tetragonal ZrGaTl<sub>2</sub> (#139)
functional: HSE06
remark: without LO-TO splitting
highest zone-center phonon frequency: 169 cm⁻¹

IrRh5Ni3 (P31m), on the lattice of Co5IrNi3
functional: r2SCAN
remark: without LO-TO splitting
highest zone-center phonon frequency: 343 cm⁻¹

cubic YScIrZn (#216)
functional: PBEsol
resistivity at 300 K: 21.0 μΩ cm

tetragonal ZrIr<sub>2</sub>Cu (#123)
functional: HSE12s
elastic constant C13: 189.8 GPa
elastic constant C33: 340.3 GPa
elastic constant C44: 123.0 GPa
Poisson's ratio (Hill average): 0.302
longitudinal speed of sound in a polycrystal: 5.005 km/s
transverse speed of sound in a polycrystal: 2.664 km/s